* ScRh3B4 (P6_3/m), Y_{Sc} defect, 1 in 4: MS0 near-Fermi-level density of states (DOS, window half-width ≈ 0.4 eV) 0.173 states/eV per atom